Calculated properties

Q: What does PBE give for a (001)-oriented rocksalt yttrium mononitride surface (9.8 Å thin film)?
A: The mean distance to the nearest neighbour is 2.346 Å, the distance between the film's outermost nuclei is 7.220 Å and the shortest distance between two atoms is 2.338 Å.